{"compound": "ordered MgSe₀.₂₅S₀.₂₅Te₀.₅", "space_group": "No. 6", "method": "WC", "remark": "doubtful: it includes the strain energy of another functional's geometry", "mixing enthalpy with respect to Pmn21 Mg₂SeTe and Pmn21 Mg₂STe [meV/atom]": 1.499}